DFT results

formula  space group  system  method  remark  E_vac − E_VBM [eV]
B2NP  Pmc21  (110) surface, 5.0 Å film  HSE12  -  6.1
K₂CdSnS₄  #5  (1 0 0) slab, slab thickness = 7.1 Å  r2SCAN+D3(BJ)  -  6.0
Fr₂VOF₅  #107  (1 0 0) slab, slab thickness = 12.7 Å  r2SCAN+rVV10  -  7.6
Cs4RhO4  C2/m  (010) surface, 13.2 Å film  HISS  -  5.0
MgBeZnTe₃  #156  (112̄0) slab, slab thickness = 8.5 Å  r²SCAN  -  5.7
BiInSe3  Pnma  (010) surface, 6.1 Å film  BLYP  -  5.1
MgSn₃O₄  #12  2D slab, 2-layer  MVS  -  4.9
Mn₂HfWO₈  #65  (0 1 0) slab, slab thickness = 3.5 Å  r2SCAN+rVV10  not the ground state  7.4